Computed values

## hydroxylated hexagonal La2O3(0001), with 10.0 OH per nm², etch step HF(g) → F (on 1 La) + H (on 1 OH), with the surface's La-O parted (HF splitting its H-F bond, starting over La and O), A_cell = 1.20 nm²
HSE06-D3(BJ)//r2SCAN+rVV10 results
remark: not checked against measurements; other bonds change too; the surface has many forms, and lower ones may exist; the surface is metastable, as it has a lower form
energy change for the same dissociation from isolated reactants to the lowest-energy product found, in any bonding arrangement: -1.79 eV